Simulation summary

r2SCAN-D4//ωB97X-D3(BJ) gives the gas-phase ligand exchange RuHCl(CO)3 + SiH4 → RuH2(CO)3 + SiH3Cl (remark: not checked against measurements; the saddle lies below the separated products) an enthalpy barrier at 298 K with respect to the free reactants on the singlet potential energy surface of 4.1 kJ/mol. RPBE gives Mg diffusion along the coincidence interface of Cu(001) with TiN(001) (matched at 13:9 surface cells, rotated by 33.7°, TiN strained by 1.5% and 1.5%) (remark: the same calculation in r2SCAN missed its lab check; an idealized interface) a relative stability of substitutional Mg (energy above the lowest-energy Mg state there) of 0.00 eV, an energy of the Mg–vacancy pair on the Cu lattice sites above the Mg ground-state configuration there of 0.22 eV and an energy penalty for Mg as an interstitial or interstitialcy relative to its most stable state there of 0.18 eV. r2SCAN on r2SCAN+rVV10 geometries gives a C atom (bonded to 2 H, N and C; one of 2 alike) of intact adsorbed SiH3(NEt2) on Ru(0001)-(2×2) with 0.25 ML of O in hcp sites (coverage 0.99 per nm²) (remark: at best metastable, as a reacted form is lower) a ground-state QTAIM charge of C of 0.40 e. HSE06 ΔSCF gives an added O atom (bonded to 2 Si at 1.59 to 1.65 Å with an angle of 120°; 0.5 Å into the Si from the interface) at interstitial O (charge 0; 0.5 Å into the Si from the interface) in a stack of Si4O5N2 on (001) silicon (remark: atoms' shifts narrowly missed their lab check; one small model of the interface; includes this model's interface dipole) an O 1s chemical shift from the average binding energy in the bulk-like region of the amorphous Si4O5N2 in the absence of the defect of -0.83 eV. HSE06 ΔSCF on r2SCAN+rVV10 geometries predicts that an O atom (in O3; bonded to O, and to C of the surface) of reacted O3 (turned into CH3O3 (with CH3 from the slab, on Si)) on a-SiO2 with 2.1 OSiMe3/nm² and 2.1 OH/nm² (coverage 0.69 per nm²) (remark: its lab check passed, but had no case like this; one small patch, and a learned potential made the glass; the surface is metastable, as it has a lower form; other products may be lower) has an O 1s core ionization energy (relative to the vacuum level of the surface with no adsorbate, calibrated using one experimental peak) of 538.86 eV and a binding energy offset of the oxygen 1s photoemission peak from the substrate's own peak of 1.32 eV. LAK on r2SCAN geometries predicts that a Zn atom (bonded to 4 O at 1.90 to 2.03 Å) in amorphous Ga-Zn oxide (Ga:Zn = 2:1) (defect-free, quenched sample 7) (remark: such values missed their lab check; a learned potential made the glass) has a C_Q (e²qQ/h) of ⁶⁷Zn of 24.8 MHz. r2SCAN predicts that Au_i diffusion in ZnO (path: the lowest for long-range travel, charge +1) (remark: a rival form or path lies close; not checked against measurements) has a lowest principal value of the migration dipole tensor, P_saddle − ⟨P_ground⟩ with the ground state averaged over its orientations (positive when it dilates the lattice) of -2.5 eV, a ΔP2 (ΔP1 ≤ ΔP2 ≤ ΔP3), principal values of the saddle-point elastic dipole minus the orientation-averaged ground-state dipole, positive = expansive of 0.0 eV and a ΔP_max, largest principal elastic dipole of the transition state after subtracting the orientation-averaged ground-state dipole (positive for dilatation of the crystal) of 2.0 eV. DD-r2SCAN + one-dimensional multiphonon theory with HSE06 coupling gives Ca on Ga's site next to interstitial H in β-Ga2O3 (C2/m) (on the Ga site with 6 O neighbours at a mean 2.00 Å, net spin 1 μB at charge +1 and 0 μB at charge 0) (remark: the carrier changes its orbital on the way; the host also self-traps holes; from an extrapolated curve; near or past the s-wave limit, so it only shows fast capture; such values missed their lab check badly, and real capture can be far faster) a direct nonradiative multiphonon hole capture cross section at T = 300 K, initial charge state 0 of 5.3e-14 cm². LAK on r2SCAN geometries gives an In atom (bonded to 5 O; 2.48 Å from the defect) at interstitial H (charge -1; as H on metal; nearest metals Ga at 1.6 Å, Zn at 1.8 Å, In at 2.5 Å, Zn at 2.7 Å and Ga at 3.1 Å) in amorphous In-Ga-Zn oxide (In:Ga:Zn = 4:1:1) (remark: such values missed their lab check, which had only other elements; a learned potential made the glass; usually not the lowest form at this charge; includes a lasting rearrangement of the glass; the sign means little, as η is near 1) a ¹¹⁵In NMR quadrupolar coupling parameter C_Q of 232 MHz. r2SCAN on r2SCAN+rVV10 geometries predicts that a surface O atom (bonded to Hf, and to Nb of the adsorbate; accepting an H bond from O; level with the adsorbate-free surface's top heavy atom) beside intact adsorbed NbCl5 on amorphous HfO2 surface with OH at an areal density of 6.7 nm⁻² (coverage 0.84 per nm²) (remark: one small patch, and a learned potential made the glass; a bond of the surface opens) has a ground-state QTAIM charge of O of -1.15 e and a final-state Bader charge of O, including the core-hole charge of -0.75 e. r2SCAN+rVV10 gives the reaction AsH3(g) → AsH2* + H* (dissociative adsorption; AsH2 goes to the Ga atom and H to the N atom) at two bonded surface atoms (bare Ga and bare N) on clean GaN(11-20) (1.14 nm² cell) (remark: its k-points omit Γ, so the gap may be too wide) a vacuum-referenced highest occupied level of the unreacted slab of -6.20 eV and a slab LUMO energy relative to vacuum before the reaction step of -3.12 eV. r2SCAN predicts that Si (Fd-3m) with Cd on 0.781% of the Si sites (3.9×10²⁰ cm⁻³) (periodic array of neutral dopants, at the undoped r2SCAN lattice, no spin-orbit coupling) (remark: not checked against measurements; its carriers are neither clearly free nor bound) has a conduction-band shift ΔEc relative to the undoped crystal, aligned at the host cores of 0.035 eV, a CBM spectral weight of 98 %, a Cd contribution to the conduction band minimum of 0.6 % and a minority-minus-majority spin splitting of the conduction band minimum (CBM) of 0.008 eV.